Compound  Symmetry  System  Method  Result
monoclinic S2 Sb1  #12  -  r2SCAN+rVV10  calculated band gap of the monolayer 1.65 eV; calculated minimum direct band gap of the monolayer 1.83 eV; calculated SOC-included band gap E<sub>g</sub> of the monolayer 1.60 eV
trigonal strontium zinc niobate (10-11) surface  #164  a half layer of ZnO<sub>2</sub> termination above SrO  r²SCAN  filled surface-state level above E<sub>v</sub> 0.27 eV; onset of empty surface states below the bulk CB edge 0.13 eV; half the trace of the surface stress tensor (tensile positive) 0.2 N/m